Calculated properties

Y3Ge5/GaSb(001) interface
functional: r2SCAN
interface energy per unit area: 0.61 J/m²

ZrAg/AlN(0001) interface
functional: r2SCAN
interface energy per unit area: 2.12 J/m²